Calculated properties

monoclinic Hf4VS8Se2 (space group Cm, monoclinic), sheet, 1-layer; HISS; computed band gap: 1.32 eV
orthorhombic HfCo6Zn5 (space group Cmmm, orthorhombic), (010) slab, 6.1-Å-thick slab; PBEsol; specific surface energy: 2.11 J m-2
orthorhombic TaPt5 (space group Cmmm, orthorhombic), (010) slab, 5.9-Å-thick slab; HSE06; computed band gap: 0.00 eV
trigonal CeAl2Ge2 (space group P-3m1, trigonal); HSE12s; electronic density of states near the Fermi level (within about 0.2 eV): 0.779 states/eV per atom; spin polarization P close to the Fermi level: 69.50 %; largest atomic spin magnetic moment: 1.009 μB
cubic MoCu3Se4 (space group P-43m, cubic), sulfur-for-selenium substitution (S_Se), 1/16 substitution; r2SCAN; electronic density of states near the Fermi level (within about 0.4 eV): 0.722 states/eV per atom
trigonal LuAuAl (space group P31m, trigonal), neutral native aluminum interstitial (Al_i), supercell of 27 atoms; PBEsol; electronic density of states near the Fermi level (within about 0.4 eV): 0.346 states/eV per atom
Sc2MnNiO6 (space group P21/c), neutral O vacancy (site 2 of 3), 40-atom cell; HSE06 (remark: not the ground state); computed widest gap in the density of states around EF: 1.490 eV; computed HOMO-LUMO gap: 1.490 eV; total magnetic moment per cell: 20 μB; largest atomic spin magnetic moment: 3.602 μB
tetragonal Ag3Cu2 (space group P4/nmm, tetragonal); PBEsol; enthalpy of formation: 0.03 eV per atom
tetragonal MnBiO4 (space group I4_1/amd, tetragonal); r2SCAN+rVV10; net magnetization: 0.33 μB/atom
orthorhombic PbTe2 (space group Pnnm, orthorhombic), (001) slab, 4.7-Å-thick slab; PBEsol; ionization potential: 4.69 eV
tetragonal Ti3Ta2NbRu6 (space group I4/mmm, tetragonal), neutral titanium monovacancy (V_Ti) (site 1 of 2), supercell of 24 atoms; rev-vdW-DF2; electronic density of states near the Fermi level (within about 0.4 eV): 0.614 states/eV per atom
orthorhombic Nb3As2P (space group Imm2, orthorhombic), (010) slab, 10.2-Å-thick slab; GAM (remark: doubtful: it includes the strain energy of another functional's geometry); specific surface energy: 2.40 J m-2